Q: What does DFT (PBEsol) give for Zr2N2S (space group P-3m1) (-1.5% biaxial strain in the (0001) plane)?
A: The elastic constant C33 is 273.8 GPa, the elastic constant C44 is 102.3 GPa, the E_strained − E_unstrained is 7.471 meV/atom, the mean biaxial stress (tension positive) is -5.691 GPa, the Poisson's ratio (Hill) is 0.298 and the v_L (polycrystal) is 7.230 km/s.